a near-interface Si vacancy at nitrided SiO2 on the polar faces of 4H-SiC (1.3 Å into the 4H-SiC from interface 2, the C face, (000-1), of 4H-SiC against nitrided SiO2, at a site bonded to 2 C + 2 N) was studied in TASK (remark: one site in one model; one charge is only metastable; the same calculation in HSE06 missed its lab check), where its defect level (-3/-4) above EV of 4H-SiC equals 3.96 eV.